triclinic Cd2B2O5 (space group P-1) (wavelength: 248, thickness: 2000, diameter: 80, bias: 5, gap: HSE06, bands: semilocal, electron mobility: 100) was studied in AMSET (on r2SCAN's bands) (remark: with an input set by hand), where its mobility of holes in the photodiode equals 1.0 cm²/(V s).
tetragonal Zn6Ge5SiAs12 (space group I-4) (wavelength: 630, thickness: 500, diameter: 5, bias: 0, gap: HSE06, bands: semilocal, hole mobility: 600) was studied in a device simulation on DFT inputs (remark: with an input set by hand), where its mobility of holes in the photodiode equals 600.0 cm²/(V s).